ωB97M-V//ωB97X-D3(BJ) predicts that gaseous SiH(OH)2 (name: hydridodihydroxosilicon) has a weight of Si-centered 3p orbitals in the vertical-ionization hole orbital of 44 %, a weight of O-centered 2p orbitals in the vertical-ionization hole orbital of 20 %, a weight of Si-centered 3s orbitals in the vertical-ionization hole orbital of 20 %, a weight of H-centered 1s orbitals in the vertical-ionization hole orbital of 9 %, a fraction of the vertically ionized orbital outside the occupied free-atom shells of 6 % and a r<sub>rms</sub> (ionized orbital, vertical ionization) of 1.6 Å.
DFT-PBEsol gives the band of the bend of SiH bonded to two Ge and Si (2 modes per cell) at the reacting site after the step SiH4(g) → SiH3* + H* (at the two atoms of one dimer (bare Si and bare Si)) on clean Si0.5Ge0.5(001)-2×1 (2.5 nm² cell) (remark: not checked against measurements; the product may have lower forms; rough, from few k-points) an infrared intensity per cell, sum of the two in-plane polarizations of 710 km/mol.
HISS predicts that V_O–2H complex in low-density a-InGaZnO<sub>4</sub> (5.53 g/cm³) (mean over sites) (remark: a learned potential made the glass; not checked against measurements) has a (2+/0) charge transition level below the CBM of 0.02 eV and a position of the +2/0 charge-state transition below the conduction band bottom, once each charge state has taken any downhill hop of 0.00 eV.
r²SCAN+rVV10 gives cation-deficient wurtzite Al<sub>0.75</sub>Sc<sub>0.25</sub>N with 2.08% of cation sites vacant to compensate O on 6.25% of anion sites ((0001) film at 0% biaxial strain, one quasi-random Al35Sc12N45O3 cell) an effective CN of O of 2.8 and a mean bond length around O of 1.873 Å.
LAK on r²SCAN geometries predicts that an O atom (bonded to 3 Ga; 2.58 Å from the defect) at interstitial H (charge -1; as H on metal; nearest metals Ga at 1.6 Å, Ga at 2.5 Å, Ga at 2.6 Å, Ga at 2.8 Å and Ga at 3.7 Å) in amorphous Ga<sub>2</sub>O<sub>3</sub> (remark: such values missed their lab check; a learned potential made the glass; usually not the lowest form at this charge; includes a lasting rearrangement of the glass) has a C_Q(¹⁷O) of 4.18 MHz.
DFT (r2SCAN) gives interstitial copper at an intrinsic stacking fault on the (111) plane of zinc monoselenide [No. 216] (charge +1) a net atomic charge of Cu from Bader analysis, lowest-energy site in the fault of 0.33 e, a distance between copper and its closest atom at the energetically most favorable site in the fault of 2.383 Å, a Bader charge of Cu far from the fault of 0.39 e and a nearest-neighbor distance of Cu far from the fault of 2.481 Å.
DFT (r2SCAN) gives a C interstitial in elemental ruthenium [No. 194] (most stable site, C next to 6 Ru, C taken from CH4 with release of H2) (remark: this method missed its lab check on heats of solution) an E<sub>sol</sub> (no ZPE) of 2.98 eV and an E<sub>sol</sub> (with ZPE) of 2.43 eV.
HISS gives the O-site N dopant in amorphous InGaZnO (In/Ga/Zn = 2/1/3) (at an O site originally bonded to Zn at 1.98 Å, Zn at 2.08 Å, In at 2.17 Å, In at 2.22 Å) (remark: a learned potential made the glass; not checked against measurements, and a related check on crystals missed; one site in one model) a V_O filling energy per ½N<sub>2</sub> (charge 0 vacant, -1 occupied, ε<sub>F</sub> at the CBM, negative if energy is released) of -0.30 eV and a V_O filling energy per ½N<sub>2</sub> (charge +2 vacant, -1 occupied, ε<sub>F</sub> at the CBM, negative if energy is released) of -0.63 eV.
transition-state theory on ωB97M-V//r²SCAN+rVV10 gives SiH2Cl2 adsorbed on amorphous Al<sub>2</sub>O<sub>3</sub> with 7.2×10¹⁴ OH/cm² (1.11 nm² cell) (remark: not checked against measurements; includes a surface proton's move; one patch of a glass that a learned potential made; the slab has a lower form) an Arrhenius activation energy E<sub>a</sub>,des for desorption of the intact molecule, T = 250 °C of 1.00 eV, a log10(k<sub>des</sub>/s⁻¹) for molecular desorption at 150 °C of 5.6, a log10(k<sub>des</sub>/s⁻¹) for molecular desorption at 250 °C of 7.8, a log10(k<sub>des</sub>/s⁻¹) for molecular desorption at 350 °C of 9.4 and a log10(k<sub>des</sub>/s⁻¹) for molecular desorption at 450 °C of 10.5.
DD-RSH-CAM predicts that a substitutional vanadium impurity at the B site in h-boron nitride (remark: less sure for a partly filled d or f shell; a charge may not be stable; this method missed its lab check) has a (-/2-) charge transition level above the VBM of 6.45 eV and a (-/2-) charge transition level below the CBM of 0.28 eV.
ωB97X-D3(BJ) predicts that the gas-phase oxidative addition Co(CO)3 + H2O → CoH(OH)(CO)3 has an O–H distance in the product (broken bond) of 2.30 Å, an O-H Mayer BO (cleaved bond, product) of 0.03, a d(Co–O) of the new bond in the product of 1.83 Å, a Mayer bond order between the newly bonded Co and O atoms in the product of 0.99, a d(Co–H) of the new bond in the product of 1.46 Å and a Mayer bond order between the newly bonded Co and H atoms in the product of 0.79.
PBEsol (partly with r²SCAN force constants) + T-matrix and Boltzmann transport gives a substitutional Ti impurity at the Hf site in monoclinic hafnium(IV) oxide [No. 14] (neutral, 1e20 defects/cm³) (remark: the same calculation in r2SCAN missed its lab check; the host's anharmonic force constants fit less well than usual) an average phonon-defect scattering rate at 1.5 THz of 1.0 ns⁻¹, an average phonon-defect scattering rate at 2 THz of 3.0 ns⁻¹, an average phonon-defect scattering rate at 3 THz of 14 ns⁻¹, an average phonon-defect scattering rate at 4 THz of 33 ns⁻¹, an average phonon-defect scattering rate at 6 THz of 52 ns⁻¹ and an average phonon-defect scattering rate at 8 THz of 88 ns⁻¹.